GaAl5N3P3 in P3m1, Sn_P defect (next to 4 Al), 1 in every 12 substituted; r²SCAN+D3(BJ) (remark: doubtful); net spin moment of the cell 0.000 μB; largest spin moment on one atom 0.000 μB
La4MnOS6 in P6_3mc, neutral v_S defect (3-fold site), 24-atom supercell; PBEsol (remark: not the ground state); net spin moment of the cell 8 μB; largest spin moment on one atom 3.865 μB